Compound, Space group, System, Functional, Remark, Isotropic ¹⁷O hyperfine coupling a [MHz], Axial ¹⁷O hyperfine coupling b (A∥ = a + 2b) [MHz]
alpha-quartz silica, "P3221, #154", "P_O, charge +1, spin 1, about C1 symmetry, nucleus: O with 2 Si at 1.60 to 1.63 Å, 3.02 Å from the atom with the most spin", r2SCAN on HSE06 geometries, the ground state is unsure; in a test radical the isotropic part was over 25% off the all-electron value, -11.9, -3.23